HSE06 on r2SCAN+rVV10 geometries gives a PtS2 monolayer on a polar single-layer CuInP2S6 substrate (√3×√3-on-1×1 heterostructure, rotation angle θ = 30°, misfit strain in the polar layer, which is polarized toward the PtS2 on its Cu-containing side) (remark: not checked against measurements) a valence band maximum relative to the vacuum above (at K in the supercell's folded zone) of -6.600 eV, a projected weight of the highest-energy valence band state on layer 1 from the bottom of 99 %, a projected weight of the highest-energy valence band state on layer 2 from the bottom of 1 %, a conduction band minimum relative to the vacuum above (at 0.67 of the way from Γ to K in the supercell's folded zone) of -4.353 eV, a CBM weight on layer 1 from the bottom of 3 % and a CBM weight on layer 2 from the bottom of 97 %.

DFT-PBEsol predicts that Cl substituting for Co at the coincidence interface of Si-terminated CoSi2(111) with β-Si3N4(0001) (Γ = 1/0.49 atoms/nm², 4:1 interface supercell, twisted by 0°, Si3N4 lattice strained -1.2% and -1.2%) (remark: the same calculation in r2SCAN missed its lab check; an idealized interface, with no sites tried inside the Si3N4; the fracture surfaces are metastable) has a ΔW_sep per solute atom (Rice-Wang), solute on the CoSi2 fracture surface, negative for embrittlement of -2.00 eV.

DD-RSH-CAM predicts that Sr incorporated on the In sublattice (SrIn) in zinc-blende InAs [No. 216] (remark: a charge may not be stable; this method missed its lab check) has a highest thermodynamically stable charge state of 1 e.

CCSD(T) with measured sublimation enthalpies gives the reaction Ir(C2H4)2(acac)(g) + 1/6 Zn(C2H5)2(g) → Ir(s) + 1/6 Zn(g) + 2 C2H4(g) + 11/6 C2H2(g) + 2 CO(g) + 5/2 H2(g) (acac: acetylacetonate) an enthalpy of reaction at 298 K of 5.91 eV.

optB88-vdW//rev-vdW-DF2 gives the reaction AlH(N(CH3)3)* → AlH* + N(CH3)3* on Al-terminated θ-CuAl2(001) (remark: this method puts whole depositions too far uphill) a ΔEr (each adsorbed species calculated separately) of -0.06 eV.

RPBE//rev-vdW-DF2 gives the surface reaction Ir(CH2CHCH2)* → Ir(CH2CHCH)* + H* on the Si-terminated IrSi(011) surface (axes b < a < c) (remark: this method puts whole depositions too far uphill) a ΔEr (each adsorbed species calculated separately) of 0.86 eV.

ωB97M-V//ωB97X-D3(BJ) gives the gas-phase ion-pair formation e⁻ + Zn(OMe)2 → Zn(OMe)⁻ + OCH3⁺ (rearranged) + e⁻ (remark: not checked against measurements) a thermochemical threshold at 0 K of 8.96 eV.

B2GP-PLYP-D3(BJ)//ωB97X-D3(BJ) predicts that the reaction ZnClI(g) + e⁻ → ZnI⁺(g) + Cl(g) + 2e⁻ (remark: not checked against measurements) has a thermochemical threshold at 0 K of 12.51 eV.

rev-vdW-DF2 predicts that an adatom of carbon on the (10-10)-oriented ruthenium surface (1.4 C/nm², most stable site) has a height of the carbon atom over the uppermost atoms of the pristine surface of 0.65 Å, a minimum C–Ru interatomic distance of 1.97 Å and an atoms-in-molecules (AIM) charge of carbon of -0.64 e.

HSE06 ΔSCF on r2SCAN+rVV10 geometries gives a Zr atom (in Cl3Zr; bonded to 3 Cl, and to O of the surface) of reacted ZrCl4 (split into Cl3Zr (on O) and Cl (on Si)) on dehydrated amorphous SiO2 with strained, exposed Si sites and 1.4 free OH/nm² (surface coverage 0.69 nm⁻²) (remark: its lab check passed, but had no case like this; one small patch, and a learned potential made the glass; the surface is metastable, as it has a lower form; its calibration, in a metal, may not carry over; other products may be lower; less sure for a transition metal in a compound) a Zr 3d5/2 core ionization energy (relative to the vacuum level of the surface with no adsorbate, calibrated using one experimental peak) of 188.53 eV.

HISS predicts that the self-trapped-hole peroxide state (q = +2) in amorphous In2O3 (remark: a learned potential made the glass; not checked against measurements, and a related check on crystals missed) has a standard deviation among valence-band-edge sites of the +2/0 charge-state transition level of 0.11 eV and a standard deviation of the (+2/0) charge transition level above the VBM, across sites at the top of the valence band of 0.07 eV.

HSE06 on r2SCAN geometries predicts that an O atom (bonded to 2 In and 1 Ga; 3.71 Å from the defect) at an O vacancy (charge 0; the missing O was bonded to 3 In; nearest metals In at 1.7 Å, In at 1.9 Å, In at 2.6 Å, Ga at 3.4 Å and Ga at 3.5 Å) in amorphous InGaO_x (In/Ga = 1/1) (remark: such values missed their lab check; a learned potential made the glass) has a ¹⁷O NMR quadrupolar coupling parameter C_Q of 3.82 MHz.

PBEsol (partly with r2SCAN force constants) + T-matrix and Boltzmann transport gives Ge incorporated on the Al sublattice (GeAl) in wurtzite AlN [No. 186] (+1 charge state, 1 × 10²⁰ defects per cm³, excluding scattering by free carriers, isotropic average) (remark: the same calculation in r2SCAN missed its lab check on dopants that give free carriers) a lattice thermal conductivity at room temperature with defect scattering from the mass difference only of 171 W/mK.

CCSD(T)//PBE0-D3(BJ) predicts that the gas-phase reaction Zn(tBu)Cl → ZnCl + tBu (remark: the same calculation in ωB97M-V missed its lab check) has a bond dissociation energy at 298 K (as an enthalpy) of 281.7 kJ mol⁻¹.

vdW-DF2 predicts that Ta(NMe2)5 adsorbed on bare CoSi2(111), ending in a Si-Co-Si trilayer (molecular adsorption, coverage 0.91 nm⁻²) (remark: not checked against measurements; at best metastable, as a reacted form is lower in r2SCAN+rVV10) has an adsorption energy (negative if bound) of -0.38 eV.

LDA on r2SCAN+rVV10 geometries gives a freestanding polar orthorhombic (Pmn2_1) HfO2 (011) slab with 5 cation layers (indexed on a 3.4 × 5.1 × 3.8 Å cell, with 4 H2O taken up on each face per 43 Å² cell, faces named by its polarization as cut) (remark: not checked against measurements; the film left that phase as it relaxed, and what it became depends on the search) a surface excess energy per unit area relative to the parent crystal and gaseous H2O at 0 K, averaged over both sides of -1.035 J m⁻² and an E_form from bulk monoclinic P21/c and free molecular H2O at 0 K of -179.7 meV per cation.

RPBE//rev-vdW-DF2 predicts that RuBr3 [No. 193] (remark: not checked against measurements; has imaginary modes; open d shells are described poorly without a U) has a ΔEf (from solid Ru and Br₂ gas) of -0.27 eV/atom.

RPBE//rev-vdW-DF2 gives OH on N-terminated ε-TaN(10-11) (remark: the same calculation in rev-vdW-DF2 missed its lab check) an E_f (vs. H2O(g), H2(g)) of -1.63 eV.

r2SCAN+rVV10 predicts that a free-standing (111) slab of polar orthorhombic (Pca21) ZrO2 with 3 cation layers (P ∥ c, OH⁻(ads) on the P+ face and H⁺(ads) on the P− face, 1 of each per 46 Å² cell) (remark: not checked against measurements) has a mean cation–O bond length for 2-coordinate O on the positively polarized surface of 2.03 Å, an average Bader charge on O atoms bonded to 2 cations at the positively polarized surface of -1.28 e, a mean cation–O bond length for 3-coordinate O on the positively polarized surface of 2.18 Å, an average Bader charge on O atoms bonded to 3 cations at the positively polarized surface of -1.33 e, a mean cation–O bond length for 4-coordinate O on the positively polarized surface of 2.20 Å and an average Bader charge on O atoms bonded to 4 cations at the positively polarized surface of -1.35 e.

PBEsol Born charges predicts that the cell's unreacted Si-H bonds (9, held in place) around the step H* + H* → H2(g) (at two bonded surface atoms (Si-H and Ge-H)) on H-covered Si(110) (1.3 nm² cell) (remark: not checked against measurements; rough, from few k-points) has a total IR int. of their str. modes (before step, out-of-plane E-field) of 70 km/mol.

r2SCAN+rVV10 predicts that one triplet O2 molecule in porous OSG (SiCOH) with CH3/Si = 2/3 (Si27C18O45H54 cell) (at the transition state in the bottleneck of one simulation cell, centered 2.79 Å from the nearest atom of the unperturbed glass, shortest contact O···H 2.81 Å) (remark: the glass is a bond-switching model; the search can miss sites where the gas takes an electron or reacts; the top is approximate, as no saddle converged) has a net Bader charge on the molecule of -0.01 e, a spin population on the molecule normalised to that of the free molecule of 1, an intramolecular bond length of 1.224 Å, a displacement of the most displaced atom of the amorphous host of 0.13 Å and a strain energy of the glass network of 0.00 eV.

DFT-HSE06 predicts that a F interstitial (F_i) in InGaZnO4 [No. 10] (ordered cation arrangement, net magnetization 2 μB (q = +1), 1 μB (q = 0), local-minimum rather than ground-state structure for q = 0) (remark: the same atoms are lower as another defect; from an extrapolated curve; such values missed their lab check) has a reorganization energy in charge state +1, from the optimized geometry of charge state 0 of 1.21 eV and a Huang–Rhys factor in charge state +1, starting from the geometry of charge state 0 of 45.

rev-vdW-DF2 predicts that one Au atom on free-standing monolayer 1H-NbS2 with two S vacancies, one in each face and as close as they can be (at the transition state for passing through) has a vertical distance from the sheet midplane of 0.06 Å, an electrons lost by Au according to Bader charge analysis of -0.68 e, a Hirshfeld moment on Au of 0.00 Bohr magnetons, a total spin moment M_tot of 0 Bohr magnetons, a nearest-neighbor Au–Nb distance of 2.53 Å and an energy cost of deforming the sheet of 1.43 eV.

DD-PBE0 on HSE06 geometries predicts that a germanium–silicon divacancy (VGe–VSi) in zinc-blende SiGe (an ordered alloy, charge -2, spin 1, about Cs symmetry, nucleus: Ge with 3 Si at 2.41 to 2.44 Å, 3.41 Å from the atom with the most spin) (remark: the isotropic part lacks core polarization) has an isotropic component of the germanium-73 hyperfine tensor of -96.2 MHz and an anisotropic ⁷³Ge hyperfine coupling constant b (A∥ = a + 2b) of -4.33 MHz.

optB88-vdW on rev-vdW-DF2 geometries predicts that an ordered monolayer of the phosphonic acid C11H25O4P (R-PO(OH)2 → RPO3H* + H*, R = 11-hydroxyundecyl, H* on a surface anion) on α-Al2O3 (surface orientation (0001), no adsorbates) (5.11 molecules/nm², 1 per cell) (remark: not checked against measurements; protons moved, so the layer isn't quite the equation's product; includes a rearrangement of the surface) has a monolayer formation energy per molecule from the uncoated substrate and the vapor (negative values favorable) of -4.87 eV.

r2SCAN+rVV10 predicts that wurtzite AlN with Gd on 16.7% of the cation sites (stress-free, one quasi-random Al40Gd8N48 cell, single domain) has a clamped-ion e33 of -0.54 C/m², an e33^int of 2.12 C/m² and a clamped-ion C33 of 410 GPa.

r2SCAN+rVV10//rev-vdW-DF2 gives the reaction MoCp(CO)2(NO)* → MoCp(CO)(NO)* + CO* on Mo(110) precovered with 1.7 (Cp) per nm² (1.75 nm² cell) (remark: the same calculation in rev-vdW-DF2 missed its lab check on clean surfaces' barriers; the clean surface's value is doubtful) a change in transition-state energy from the clean surface, with both energies relative to the gas of -0.26 eV.

PBEsol + Landauer transport gives the fcc-Cu(111)/CsCl-structured RuAl(110) heterointerface (bottom-to-top order, commensurate at 18:8 surface unit cells, ≤1.3% strain, close-packed directions aligned) (remark: the same calculation in r2SCAN missed its lab check on sharp joins of pure metals; an idealized interface; its magnetic state is unsure) a spin-up areal resistance of 2.01 fΩ m² and a RA of the spin-down channel alone of 2.01 fΩ m².

binary-encounter-Bethe (BEB) theory on Hartree-Fock orbitals with an ωB97M-V threshold gives gaseous CH3 (name: methyl radical) (remark: not checked against measurements) a total electron-impact ionization cross section Q_ion(70 eV) of 3.14 Å², a total electron-impact ionization cross section Q_ion(100 eV) of 3.04 Å², a total electron-impact ionization cross section Q_ion(200 eV) of 2.38 Å², a total electron-impact ionization cross section Q_ion(500 eV) of 1.38 Å² and a total electron-impact ionization cross section Q_ion(1000 eV) of 0.832 Å².

PBE0-D3(BJ)//ωB97X-D3(BJ) gives the gas-phase dissociation Me-amd → CH3NCCH3 + NMe (parent molecule: the neutral radical of the N,N'-dimethylacetamidinato ligand) (remark: not checked against measurements) a BDE at 0 K of 3.43 eV.

HSE06-D3(BJ)//r2SCAN+rVV10 predicts that the reaction N-H* + AlMe2(OiPr) → N-AlMe(OiPr)* + CH4 (first ligand exchange) on β-Si3N4 (0001) surface with NH2 and NH densities of 6.0 and 6.0 nm⁻², respectively (slab model with a 1.50 nm² lateral cell) (remark: not checked against measurements) has a ΔE_ads before reaction (negative if bound) of -1.89 eV, an energy of the separated products relative to the separated reactants of -1.51 eV, an energy of the separated products relative to the separated reactants, at the best site found of -2.37 eV, a reaction energy from separated reactants to adsorbed products, before desorption of -1.71 eV and an energy cost of desorbing the gaseous product from the surface of 0.19 eV.

PBE0-D3(BJ) gives the gas-phase reaction Zr(tBu)(NMe2)3 → Zr(NMe2)3 + tBu (remark: not checked against measurements) a bond dissociation energy at 298 K (as an enthalpy) of 242.1 kJ mol⁻¹ and a reaction entropy at 298 K and 1 bar of 203 J/(mol K).